DFT results

1. tetragonal AgScAs₂ (P4/nmm): LDA (remark: doubtful: it includes the strain energy of another functional's geometry) ΔH_f -0.7 eV per atom
2. monoclinic SnPd₅ (C2/m): r2SCAN+SOC (remark: doubtful: it includes the strain energy of another functional's geometry) ΔH_f -0.4 eV per atom
3. orthorhombic HgAg₂GeSe₂Te₂ (Fmm2): r2SCAN+rVV10 ΔH_f -0.1 eV per atom
4. hexagonal BiBaK (P6₃/mmc): PBEsol ΔH_f -0.8 eV per atom
5. MgIrAgIn (F-43m): LDA (remark: doubtful: it includes the strain energy of another functional's geometry) ΔH_f -0.2 eV per atom
6. orthorhombic RuB₂ (ruthenium diboride) (Pmmn): PBEsol ΔH_f -0.3 eV per atom
7. La2IrAg (R-3m): HSE06 (remark: doubtful: it includes the strain energy of another functional's geometry) ΔH_f -0.5 eV per atom
8. orthorhombic In₂PdSc (Cmcm): HSE06 (remark: doubtful: it includes the strain energy of another functional's geometry) ΔH_f -0.7 eV per atom
9. Fe3Pd2 (P4/mmm): r2SCAN ΔH_f -0.1 eV per atom
10. monoclinic Hf₄SSeTe₆ (Pm): r2SCAN+D3(BJ) ΔH_f -1.0 eV per atom
11. monoclinic Ga₃La (C2/m): TM (remark: doubtful: it includes the strain energy of another functional's geometry) ΔH_f -0.7 eV per atom
12. thortveitite-type Sc2Ge2O7 (C2/m): r2SCAN ΔH_f -2.8 eV per atom
13. orthorhombic Co₁₀RhRuMo₂W₂ (Imm2): r2SCAN (remark: doubtful: it includes the strain energy of another functional's geometry) ΔH_f 0.1 eV per atom
14. monoclinic Cu₄Ag₂As₂Se₃S₅ (Cm): MACE-MPA-0 (machine-learned potential) ΔH_f -0.2 eV per atom
15. orthorhombic HgMg₂Se₂Te (Cmc2₁): r2SCAN ΔH_f -1.0 eV per atom
16. Ta3V3Nb (R-3): HSE06 (remark: doubtful: it relaxed to a cell whose proportions differ from the given one's by over 8%) ΔH_f 0.0 eV per atom
17. Ni2AuSn4 (R-3m): SevenNet-0 (machine-learned potential) ΔH_f -0.2 eV per atom
18. orthorhombic PdAg₂Y₃Si₂Ge (Amm2): PET-OMat-S (machine-learned potential) ΔH_f -0.7 eV per atom
19. tetragonal AlNi₈ (I4/mmm): optPBE-vdW (remark: doubtful: it includes the strain energy of another functional's geometry) ΔH_f -0.2 eV per atom
20. rhombohedral BiIn₅ (R32): PBEsol ΔH_f 0.0 eV per atom
21. orthorhombic IrTiSc (Pnma): LDA (remark: doubtful: it includes the strain energy of another functional's geometry) ΔH_f -0.8 eV per atom
22. triclinic Bi₂HgSn₂ (P1̄): HSE06 (remark: doubtful: it includes the strain energy of another functional's geometry) ΔH_f 0.1 eV per atom
23. Zr3ScCo8Al4 (Pm-3m): MACE-MPA-0 (machine-learned potential) ΔH_f -0.5 eV per atom
24. Pt3TeS2Se3 (Cm): r2SCAN+D3(BJ) ΔH_f -0.4 eV per atom